Computed values

## BaInGe (space group P3m1)
DFT (r2SCAN) results
ρ: 5.66 g/cm³
energy relative to competing phases: 31 meV/atom
atomisation energy per atom: 3.38 eV per atom
density of states at the Fermi level: 0.41 per eV per atom

## LuOCl (lutetium oxychloride) (space group R-3m)
rev-vdW-DF2 results
atomic volume: 18.4 Å3/atom

## Hg2Ta2O7 (space group Fd-3m)
DFT (r2SCAN) results
total (electronic + ionic) dielectric constant: 119.6

## Pd5TlP (space group P4/mmm)
DFT (r2SCAN) results
unscreened plasma frequency ωp from the r²SCAN functional: 3.28 eV
300 K resistivity of 8-nm-wide square nanowires calculated with the r²SCAN functional: 34.3 μΩ cm
r2SCAN electron-phonon resistivity at 77 K in the Ziman approximation: 2.49 μΩ cm
r2SCAN relative temperature coefficient of the electron-phonon resistivity, d(ln ρ)/dT, at 300 K: 0.36 % per K
electron transport lifetime τtr at 300 K (Drude model, r2SCAN): 32.9 fs
resistivity anisotropy ρ_max/ρ_min: 1.67

## CuSi2P3 (space group Cc)
a calculation of effective masses (r2SCAN on HSE06's structure, without spin-orbit coupling) results
hole effective mass in the lightest direction: 0.28 m₀
mh* along the heaviest direction: 6.82 m₀
vertical energy spacing from the valence band edge to the next band below: 0.88 eV
minimum interband spacing to the next-higher band over near-edge electron states: 0.69 eV
minimum splitting between the top two valence bands near the VBM: 0.23 eV
average effective mass of the heavier carrier (r2SCAN): 0.60 m₀

## Hf3Ni3Sb4 (space group I-43d)
r2SCAN+rVV10 results
atomic volume: 18.3 Å3/atom

## stolzite (PWO), temperature: 300
Boltzmann equation in PET-MAD, on a structure that the potential relaxed and DFT didn't results
Tr(κL)/3 at 300 K (BTE, ML interatomic potential): 1.35 W/(m·K)
phonon thermal conductivity in the direction of highest conductivity at 300 K from Boltzmann transport calculations with an ML potential: 1.40 W/(m·K)
phonon thermal conductivity κph in the direction where it is lowest, from the Boltzmann equation with an ML potential at 300 K: 1.24 W/(m·K)
ratio of κL along the most conductive direction to that along the least conductive at 300 K (Boltzmann transport, ML interatomic potential): 1.12
orientation-averaged phonon thermal conductivity at 300 K excluding phonon-isotope scattering (BTE with MLIP force constants): 1.35 W/(m·K)
average phonon linewidth as a percentage of frequency at 300 K from a BTE calculation with a machine learning potential (MLP): 5.2 %

## LiI (space group P63mc)
DFT (r2SCAN) results
ρ: 3.37 g/cm³
energy relative to competing phases: -951 meV/atom
atomisation energy per atom: 2.81 eV per atom
observed: LiI (Fm-3m): cohesive energy = 128.5 kcal/mol, or 2.786 eV per atom; LiI (cubic, Fm-3m): density = 4.08 g/cm³

## NaCa4(BO3)3 (space group Ama2)
hybrid DFT (HSE06) results
computed direct gap Eg^dir: 5.91 eV

## Cs2Au2Hg (space group Cm)
DFT (r2SCAN) results
ΔHf: -0.27 eV per atom

## Li2ZnCl4 (lithium tetrachlorozincate) (space group Fd-3m)
hybrid DFT (HSE06) results
computed direct gap Eg^dir: 5.87 eV

## Li7Hg (space group Fm-3m)
DFT (r2SCAN) results
hyperbolic bandwidth: 0.00 eV
reflectance contrast between polarisations at 555 nm: 0 points
ratio of the second-largest to the largest principal plasma energy: 1

## RaIrB (space group Cmce)
DFT (r2SCAN) results
total magnetic moment per atom: 0.00 Bohr magnetons per atom

## CsIn3Ga2Te8 (space group C2/m)
r2SCAN+rVV10 results
ΔHf: -0.52 eV per atom

## ZrOF2·6H2O (space group P2/m)
r2SCAN, of the electrons alone, at long wavelengths results
birefringence δ: 0.182
optical index n: 1.534

## SbI3Cl8 (space group P-1)
r2SCAN+D4 results
remark: without LO-TO splitting
highest optical phonon frequency at Γ: 356 1/cm

## Mg4Rh6AlP6 (space group Im-3m)
a learned potential, quasi-harmonic to first order, on a structure that the potential relaxed and DFT didn't results
MLIP-predicted c-axis CTE at 300 K: 9.6 10⁻⁶/K

## TiNbSe3S3 (space group Pm), wavelength: 633, thickness: 10
r2SCAN, from the optical spectrum results
plasma frequency of the conduction electrons: 4.42 eV

## URh6Si4 (space group P-6m2)
DFT-LDA results
absorption length at 30.4 nm (TDDFT): 15.0 nm
absorption length at 58.4 nm (TDDFT): 7.3 nm
TD-DFT reflectivity R at λ = 30.4 nm: 1.47 %
TD-DFT reflectivity R at λ = 58.4 nm: 17.9 %

## scheelite-type yttrium arsenate
DFT (r2SCAN) results
total magnetic moment per atom: 0.00 Bohr magnetons per atom

## RbCuO (space group Pnma)
the Bethe-Salpeter equation (on r2SCAN's bands) results
Eb^BSE (lowest singlet exciton): 0.647 eV
energy of the first bright exciton relative to the lowest singlet exciton: 108 meV
exciton singlet–triplet splitting: 182.7 meV

## CdAlSiAs3 (space group C222_1)
hybrid DFT (HSE06) results
computed direct gap Eg^dir: 1.91 eV

## Na5LaW4O16 (space group I41/a), no spin
DFT (r2SCAN) results
ρ: 5.34 g/cm³
atomisation energy per atom: 5.85 eV per atom

## ZnTe (zinc telluride)
r2SCAN+rVV10 with independent particles and r2SCAN+rVV10's gap results
ion-clamped dielectric constant within the independent-particle approximation (IPA): 8.10
polarization anisotropy of the absorption onset: 0.00 eV
observed: electronic permittivity = 7.28 (300 K)

## Li5Hg2Bi5 (space group P4mm)
r2SCAN+rVV10 results
hyperbolic bandwidth: 0.00 eV
C*ab: 4
perceptual lightness L*: 92
a*: 1
color coordinate b*: 3
lowest plasma energy Ep over electric-field directions: 3.25 eV

## Hf5CuSb3 (space group P6_3/mcm)
PBEsol, Reuss's bound at 300 K results
BR (300 K, PBEsol): 129.7 GPa

## CaEr4Sn4Te11 (space group C2/m)
DFT (r2SCAN) results
ΔHf: -1.09 eV per atom

## chalcopyrite lithium indium telluride
DFT (r2SCAN) results
remark: without LO-TO splitting
highest optical phonon frequency at Γ: 316 1/cm

## Zr2Ge2SbTe (space group P4mm)
isotropic Eliashberg theory in PBEsol results
isotropic Eliashberg Tc: 0.0 K

## rhombohedral germanium selenide (space group R3m)
r2SCAN+rVV10 with independent particles and G0W0's gap, at long wavelengths results
static birefringence Δn (IPA): 0.169
independent-particle refractive index in the long-wavelength limit: 4.85
observed: GeSe (Pnma): refractive index = 4.25 (at 589 nm)

## NbO2I (space group Ama2)
rev-vdW-DF2 results
atomic volume: 19.4 Å3/atom

## LaLuAl2O6 (space group Pmc21)
DFT (r2SCAN) results
shear modulus of elasticity: 121 GPa
tensile modulus: 304 GPa